DFT results

At the r²SCAN+rVV10 level, a surface Ga atom (bonded to 4 O; 2.5 Å below the surface's top heavy atom) of clean amorphous InGaZnO4 surface (remark: one small patch, and a learned potential made the glass) shows a shortest Ga–O bond of 1.77 Å and a distance from Ga to its farthest bonded O neighbor of 1.90 Å.